Calculated properties

Q: What does TASK on r2SCAN+rVV10 geometries give for 2H-MoTe2 (P63/mmc) with Ta on 12.5% of the Mo sites (1.6×10²¹ cm⁻³) (bulk layered crystal, periodic array of neutral dopants, at the undoped r2SCAN+rVV10 lattice, no spin-orbit coupling) (remark: the same calculation in HSE06 missed its lab check)?
A: The calculated change in the band gap on doping (between the host-like band edges) is -0.067 eV.

Task: estimate the ωB97M-V//ωB97X-D3(BJ) result for the gas-phase dissociative electron attachment e⁻ + c-C4HF7 → c-C4F7⁻ + H (parent molecule: heptafluorocyclobutane) (remark: not checked against measurements).
Answer: thermochemical threshold energy at 0 K 1.09 eV